DFT results

## ordered Hf0.5Zr0.5O2 in Pc, #7, W–H defect pair (W_Hf–H_i), total magnetic moment 1 μB for q = -2 and 0 μB for q = -3, metastable configuration at q = -3
DD-r²SCAN results
remark: the host also self-traps holes; such values missed their lab check
emission FWHM at 0 K for hole capture in charge state -3: 0.47 eV

## cubic Y2O3 in Ia-3, Bi on Y's site, on the Y site with 6 O neighbours at a mean 2.28 Å, net spin 1 μB at charge -1 and 0 μB at charge -2, in a metastable form at charge -1
HSE06 hybrid DFT results
remark: one charge is never the lowest (negative U); the host also self-traps holes; such values missed their lab check
emission FWHM at 0 K for hole capture in charge state -2: 0.44 eV

## Si, Sb–Si defect pair (Sb_Si–Si_i), spin-polarized, total moment 1 μB at charge state 0 and 0 μB at charge state -1
DD-r²SCAN results
remark: it has rearranged away from the named sites; such values missed their lab check
luminescence band width at 0 K for capture of an electron by the defect with charge 0: 0.06 eV
emission FWHM at 0 K for hole capture in charge state -1: 0.06 eV

## hexagonal La2O3 in P-3m1, #164, N replacing O (NO), total magnetic moment 0 μB for q = +1 and 1 μB for q = 0, metastable configuration at q = 0
r2SCAN meta-GGA results
remark: one charge is never the lowest (negative U); the host also self-traps holes; such values missed their lab check
emission FWHM at 0 K for hole capture in charge state 0: 0.42 eV

## GaAs, W interstitial (W_i), spin-polarized, total moment 2 μB at charge state +2 and 1 μB at charge state +1
r2SCAN meta-GGA results
remark: such values missed their lab check
luminescence band width at 0 K for capture of an electron by the defect with charge +2: 0.11 eV

## rutile GeO2 in P42/mnm, Fe on Ge's site, net spin 3 μB at charge +1 and 2 μB at charge 0
DD-r²SCAN results
remark: such values missed their lab check
luminescence band width at 0 K for capture of an electron by the defect with charge +1: 0.51 eV

## 4H-SiC in P63mc, vacancy of Si next to interstitial O, on the hexagonal site of Si, net spin 0 μB at charge 0 and 1 μB at charge -1
HSE06 hybrid DFT results
remark: the same atoms are lower as another defect; the spin is unsure; may be a broken-symmetry spin state; such values missed their lab check
luminescence band width at 0 K for capture of an electron by the defect with charge 0: 0.28 eV
emission FWHM at 0 K for hole capture in charge state -1: 0.40 eV

## AlN, Be–vacancy defect pair (BeAl–VN), spin-polarized, total moment 0 μB at charge state 0 and 1 μB at charge state -1
r2SCAN meta-GGA results
remark: such values missed their lab check
emission FWHM at 0 K for hole capture in charge state -1: 0.54 eV

## monoclinic HfO2, N–vacancy defect pair (NO–VO), on O bonded to 4 Hf at 2.20 Å on average and O bonded to 4 Hf at 2.20 Å on average, magnetization 1 μB per cell at charge 0 and 0 μB per cell at charge -1, not the lowest-energy form at charge 0
HSE06 hybrid DFT results
remark: the host also self-traps holes; such values missed their lab check
emission FWHM at 0 K for hole capture in charge state -1: 0.48 eV

## GaP, Ta replacing Ga (TaGa), spin-polarized, total moment 0 μB at charge state +2 and 1 μB at charge state +1
DD-r²SCAN results
remark: such values missed their lab check
luminescence band width at 0 K for capture of an electron by the defect with charge +2: 0.15 eV
emission FWHM at 0 K for hole capture in charge state +1: 0.15 eV

## GaN, Fe–N defect pair (Fe_Ga–N_i), total magnetic moment 3 μB for q = +1 and 4 μB for q = 0, metastable configuration at q = +1
HISS results
remark: may be a broken-symmetry spin state; such values missed their lab check
emission FWHM at 0 K for hole capture in charge state 0: 0.47 eV

## bixbyite In2O3 in Ia-3, vacancy of In next to a vacancy of O, on the In site with 6 O neighbours at a mean 2.19 Å, net spin 2 μB at charge +3 and 1 μB at charge +2
HSE06 hybrid DFT results
remark: the same atoms are lower as another defect; such values missed their lab check
luminescence band width at 0 K for capture of an electron by the defect with charge +3: 0.47 eV

## zinc-blende Si0.5Ge0.5, Cu replacing Si (CuSi), chemically ordered alloy, total spin moment of 0 μ_B in the -1 charge state and 1 μ_B in the -2 charge state
r2SCAN meta-GGA results
remark: the spin is unsure; such values missed their lab check
luminescence band width at 0 K for capture of an electron by the defect with charge -1: 0.07 eV
emission FWHM at 0 K for hole capture in charge state -2: 0.06 eV

## cubic diamond (C), substitutional S (SC), spin-polarized, total moment 1 μB at charge state +1 and 0 μB at charge state 0
HSE06 hybrid DFT results
remark: such values missed their lab check
emission FWHM at 0 K for hole capture in charge state 0: 0.37 eV

## β-Ga2O3 in C2/m, #12, S–vacancy defect pair (SO–VO), on O bonded to 3 Ga at 1.91 Å on average and O bonded to 3 Ga at 1.87 Å on average, magnetization 1 μB per cell at charge +1 and 0 μB per cell at charge 0, not the lowest-energy form at charge +1
DD-r²SCAN results
remark: one charge is never the lowest (negative U); such values missed their lab check
luminescence band width at 0 K for capture of an electron by the defect with charge +1: 0.53 eV

## ZnTe, H interstitial (H_i), spin-polarized, total moment 0 μB at charge state +1 and 1 μB at charge state 0
HISS results
remark: one charge is never the lowest (negative U); such values missed their lab check
emission FWHM at 0 K for hole capture in charge state 0: 0.26 eV

## rutile (TiO2), Au replacing Ti (AuTi), total magnetic moment 1 μB for q = -2 and 0 μB for q = -3, metastable configuration at q = -2
DD-r²SCAN results
remark: depends on the cell's size; the host also self-traps holes; a lower state was found; such values missed their lab check
emission FWHM at 0 K for hole capture in charge state -3: 0.42 eV

## MgO in Fm-3m, Tc on Mg's site, net spin 2 μB at charge +1 and 1 μB at charge 0
HSE06 hybrid DFT results
remark: such values missed their lab check
luminescence band width at 0 K for capture of an electron by the defect with charge +1: 0.72 eV

## ZnO, Re replacing Zn (ReZn), spin-polarized, total moment 1 μB at charge state +4 and 2 μB at charge state +3
HISS results
remark: an unsure charge correction; such values missed their lab check
luminescence band width at 0 K for capture of an electron by the defect with charge +4: 0.48 eV

## Si2N2O in Cmc21, #36, Sb replacing Si (SbSi), total magnetic moment 1 μB for q = -2 and 0 μB for q = -3, metastable configuration at q = -2
r2SCAN meta-GGA results
remark: one charge is never the lowest (negative U); the same atoms are lower as another defect; such values missed their lab check
emission FWHM at 0 K for hole capture in charge state -3: 0.55 eV

## Cu2O in Pn-3m, #224, Mg replacing Cu (MgCu), spin-polarized, total moment 0 μB at charge state +1 and 1 μB at charge state 0
HSE06 hybrid DFT results
remark: it has rearranged away from the named sites; such values missed their lab check
luminescence band width at 0 K for capture of an electron by the defect with charge +1: 0.13 eV
emission FWHM at 0 K for hole capture in charge state 0: 0.16 eV

## rutile SnO2, Bi replacing Sn (BiSn), spin-polarized, total moment 1 μB at charge state 0 and 0 μB at charge state -1
DD-r²SCAN results
remark: such values missed their lab check
emission FWHM at 0 K for hole capture in charge state -1: 0.53 eV